orthorhombic Al10Si2O19 (Cmc21)
functional: DFT (r2SCAN)
elastic constant (C11): 352 GPa
elastic constant (C12): 116 GPa
elastic constant (C13): 145 GPa
elastic constant (C22): 251 GPa
elastic constant (C23): 84.9 GPa
elastic constant (C33): 249 GPa

tetragonal Ti2HfScAs2 (I4mm)
functional: DFT (r2SCAN)
elastic constant (C11): 196 GPa
elastic constant (C12): 111 GPa
elastic constant (C13): 74.8 GPa
elastic constant (C33): 266 GPa
elastic constant (C44): 81.5 GPa
elastic constant (C66): 125 GPa

monoclinic Pd2GeSi (P21/m)
functional: DFT (r2SCAN)
elastic constant (C11): 225 GPa
elastic constant (C12): 125 GPa
elastic constant (C13): 102 GPa
elastic constant (C22): 171 GPa
elastic constant (C23): 130 GPa
elastic constant (C33): 214 GPa

hexagonal ZnNiTa (P-62m)
functional: DFT (r2SCAN)
elastic constant (C11): 321 GPa
elastic constant (C12): 120 GPa
elastic constant (C13): 156 GPa
elastic constant (C33): 258 GPa
elastic constant (C44): 91.3 GPa

monoclinic In5Mg7 (C2/m)
functional: DFT (r2SCAN)
elastic constant (C44): 8.1 GPa
elastic constant (C55): 11.8 GPa
elastic constant (C66): 16.7 GPa
elastic constant (C15): 0.7 GPa
elastic constant (C25): 0.0 GPa
elastic constant (C35): 2.8 GPa

π-tin(II) sulfide
functional: r2SCAN+rVV10
elastic constant (C11): 56.1 GPa
elastic constant (C12): 12.3 GPa
elastic constant (C44): 14.6 GPa

monoclinic PtNiLa2O6 (C2/m)
functional: r2SCAN+U
remark: elastically unstable
elastic constant (C44): 46.2 GPa
elastic constant (C55): 67.2 GPa
elastic constant (C66): 15.4 GPa
elastic constant (C15): 0.0 GPa
elastic constant (C25): -23.7 GPa
elastic constant (C35): -29.3 GPa

hexagonal Ti4GeSiN2 (P-6m2)
functional: DFT (r2SCAN)
elastic constant (C11): 286 GPa
elastic constant (C12): 113 GPa
elastic constant (C13): 135 GPa
elastic constant (C33): 346 GPa
elastic constant (C44): 147 GPa